Q: What does transition-state theory on optB88-vdW//r²SCAN+rVV10 give for the reaction HfCp2Me2 → Hf(C5H5)2Me* + Me* (HfCp2Me2 = bis(cyclopentadienyl)dimethylhafnium) at a full inhibitor layer of 3-hexyne (bound by hexyne → C6H9* + ½ H2; 3.4 per nm²), less one molecule per cell, on bare W(110) surface (10 Pa gas pressure, 1.48 nm² cell) (remark: not checked against measurements; from a constrained structure, not a true saddle; other bonds change too; the product can fall back, so it assumes a further step that takes 1 s; with estimated vibrations)?
A: The log10 of the net rate per site in s⁻¹, ignoring competing reactions (150 °C) is -29.3, the log10 of the net rate per site in s⁻¹, ignoring competing reactions (250 °C) is -24.5 and the log10 of the net rate per site in s⁻¹, ignoring competing reactions (350 °C) is -22.3.

Task: estimate the transition-state theory on optB88-vdW//r²SCAN+rVV10 result for the reaction [C2H3O2]* + MoO2Cl2 → Cl* + [C2H3O2]MoO2Cl at a full inhibitor layer of acetic acid (bound by AcOH + OH* → C2H3O2* + H2O; 3.4 per nm²) on a-SiO2 with a surface OH coverage of 4.1 per nm² (10 Pa gas pressure, 1.45 nm² cell) (remark: not checked against measurements; a higher saddle may lie on the way; an unconfirmed saddle; one patch of a glass that a learned potential made; the by-product is still bonded; the slab has a lower form; with estimated vibrations).
Answer: log10 of the net rate per site in s⁻¹, ignoring competing reactions (250 °C) -8.1, log10 of the net rate per site in s⁻¹, ignoring competing reactions (400 °C) -6.5 and log10 of the net rate per site in s⁻¹, ignoring competing reactions (550 °C) -5.4

Q: What does transition-state theory on rev-vdW-DF2//r²SCAN+rVV10 give for the reaction HfCp(NMe2)3 → Hf(C5H5)(NMe2)2* + NMe2* (HfCp(NMe2)3 = (cyclopentadienyl)tris(dimethylamido)hafnium) at a full inhibitor layer of 1,3-dimethylimidazol-2-ylidene (bound by IMe → C5H7N2* + ½ H2; 3.8 per nm²) on bare Ru(0001) (1.57 nm² cell, gas at 10 Pa) (remark: not checked against measurements; a surface atom is drawn up, over an unknown barrier; from a constrained structure, not a true saddle; the final products' energy is unknown; with estimated vibrations)?
A: The log10 of the net rate per site in s⁻¹, ignoring competing reactions (150 °C) is -67.6, the log10 of the net rate per site in s⁻¹, ignoring competing reactions (250 °C) is -56.0 and the log10 of the net rate per site in s⁻¹, ignoring competing reactions (350 °C) is -48.1.

Task: estimate the transition-state theory on ωB97M-V//r²SCAN+rVV10 result for the reaction O-H* + HfCp(NMe2)3 → O-Hf(C5H5)(NMe2)2* + HNMe2 (HfCp(NMe2)3 = (cyclopentadienyl)tris(dimethylamido)hafnium) at a full inhibitor layer of methanethiol (bound by MeSH + OH* → CH3S* + H2O; 3.3 per nm²), less one molecule per cell, on a-HfO2 with a surface OH coverage of 6.7 per nm² (10 Pa gas pressure, 1.19 nm² cell) (remark: not checked against measurements; a spectator ligand has slipped on or left its metal; one patch of a glass that a learned potential made; with estimated vibrations).
Answer: log10 of the net rate per site in s⁻¹, ignoring competing reactions (150 °C) 4.1, log10 of the net rate per site in s⁻¹, ignoring competing reactions (250 °C) 3.8 and log10 of the net rate per site in s⁻¹, ignoring competing reactions (350 °C) 2.6

Task: estimate the transition-state theory on HSE06-D3(BJ)//r²SCAN+rVV10 result for the reaction CF3COOH → C2O2F3* + H* on a-Si3N4 surface bearing 4.3 NH2 groups and 4.3 NH groups per nm² (10 Pa gas pressure, 1.16 nm² cell) (remark: r2SCAN+rVV10 missed its lab check on sticking probabilities; its edge-sharing tetrahedra may be unusually reactive; no saddle was found; one patch of a glass that a learned potential made; the product can fall back, so it assumes a further step that takes 1 s; the slab has a lower form).
Answer: log10 of the net rate per site in s⁻¹, ignoring competing reactions (150 °C) 2.1, log10 of the net rate per site in s⁻¹, ignoring competing reactions (250 °C) -0.9, log10 of the net rate per site in s⁻¹, ignoring competing reactions (350 °C) -3.0 and log10 of the net rate per site in s⁻¹, ignoring competing reactions (450 °C) -4.4

Q: What does transition-state theory on rev-vdW-DF2//r²SCAN+rVV10 give for the reaction [CH3O]* + Ru(EtCp)(dmpd) → dmpd* + [CH3O]Ru(EtCp) (Ru(EtCp)(dmpd) = (2,4-dimethylpentadienyl)(ethylcyclopentadienyl)ruthenium) at a full inhibitor layer of trimethoxy(propyl)silane (bound by Si(nPr)(OMe)3 → SiC5H13O2* + CH3O*; 1.7 per nm²), less one molecule per cell, on clean (100)-oriented TiN surface (10 Pa gas pressure, 1.78 nm² cell) (remark: not checked against measurements; from a constrained structure, not a true saddle; its electronic state is in doubt; with estimated vibrations)?
A: The log10 of the net rate per site in s⁻¹, ignoring competing reactions (150 °C) is -21.1, the log10 of the net rate per site in s⁻¹, ignoring competing reactions (250 °C) is -16.9 and the log10 of the net rate per site in s⁻¹, ignoring competing reactions (350 °C) is -14.2.

Task: estimate the transition-state theory on r²SCAN+rVV10 result for the reaction [CH3O3S]* + MoO2Cl2 → Cl* + [CH3O3S]MoO2Cl at a full inhibitor layer of methanesulfonic acid (bound by MeSO3H + OH* → CH3SO3* + H2O; 3.6 per nm²), less one molecule per cell, on a-Al2O3 with a surface OH coverage of 7.2 per nm² (10 Pa gas pressure, 1.11 nm² cell) (remark: not checked against measurements; one patch of a glass that a learned potential made; the slab has a lower form; with estimated vibrations).
Answer: log10 of the net rate per site in s⁻¹, ignoring competing reactions (250 °C) -6.1, log10 of the net rate per site in s⁻¹, ignoring competing reactions (400 °C) -4.8 and log10 of the net rate per site in s⁻¹, ignoring competing reactions (550 °C) -4.0

Q: What does transition-state theory on rev-vdW-DF2//r²SCAN+rVV10 give for the reaction WCl5 → WCl4* + Cl* (with one of the surface's O pulled off it and onto the W, so that the unit has no bond to the surface) on Cu2O(100) with 5.6 bridging OH per 100 Å² (model for the native oxide on copper) (10 Pa gas pressure, 1.43 nm² cell) (remark: this method missed its lab check on sticking probabilities; a lower path may exist; a lower, reacted state exists; an electron probably moves on adsorption; includes a rearrangement of the surface; other bonds change too; the product can fall back, so it assumes a further step that takes 1 s)?
A: The log10 of the net rate per site in s⁻¹, ignoring competing reactions (150 °C) is 4.1, the log10 of the net rate per site in s⁻¹, ignoring competing reactions (250 °C) is 3.9, the log10 of the net rate per site in s⁻¹, ignoring competing reactions (350 °C) is 2.0 and the log10 of the net rate per site in s⁻¹, ignoring competing reactions (450 °C) is -0.1.

Q: What does transition-state theory on optB88-vdW//r²SCAN+rVV10 give for the reaction MoCl5 → MoCl4* + Cl* at a full inhibitor layer of diethyl disulfide (bound by Et2S2 → 2 C2H5S*; 2.6 per nm²), less one molecule per cell, on bare Mo(110) surface (10 Pa gas pressure, 1.54 nm² cell) (remark: not checked against measurements; an unconfirmed saddle; the inhibitors move aside, over an unknown barrier; the product can fall back, so it assumes a further step that takes 1 s; with estimated vibrations)?
A: The log10 of the net rate per site in s⁻¹, ignoring competing reactions (250 °C) is 1.3, the log10 of the net rate per site in s⁻¹, ignoring competing reactions (400 °C) is 1.0 and the log10 of the net rate per site in s⁻¹, ignoring competing reactions (550 °C) is 0.8.